First-principles data

r2SCAN+rVV10 on rescaled PBEsol geometries gives the step edge parallel to [0-11] (vicinal tilt toward (100)) between (211) terraces of Mo [Im-3m] (unreconstructed, monatomic height) (remark: not checked against measurements; fitted to a few narrow terraces) a step-step repulsion coefficient A (in an energy per length of A/w² for terraces of width w) of -358 meV Å.